Computed values

Bi3SbTe6 in Pm, 2D sheet, 2 layers by HSE06@PBE -> theoretical electronic band gap 0.7 eV
HfTiMo2Si4 in C2/m by PBEsol -> N(E) within ~0.2 eV of E_F 0.296 states/eV per atom
NbWS4 in P-6m2, neutral interstitial oxygen, 24-atom cell by PBE+D3(BJ) -> max. displacement of host atoms 0.340 Å
MgO, (001) slab, 8.5 Å film by PBE -> ionization potential 5.2 eV [measured: MgO (Fm-3m): ionisation energy = 9.1 eV (UPS)]
wurtzite CuCl in P63mc, (10-10) slab, 12.9 Å film by PBEsol -> mean nearest-neighbor separation 2.261 Å, film thickness (nucleus to nucleus) 11.03 Å, minimum atomic pair distance r_min 2.240 Å
Na3HF2 in C2/m by PBE -> E_form -1.9 eV per atom
NiSi in Pmmn, Ge substituting for Si, 1 in 16 by PBEsol -> substitutional energy 0.7 eV
Na5ClBr4 in I4/mmm, (100) surface, 6.3 Å film by PBE -> mean nearest-neighbor separation 2.911 Å, film thickness (nucleus to nucleus) 4.291 Å, minimum atomic pair distance r_min 2.802 Å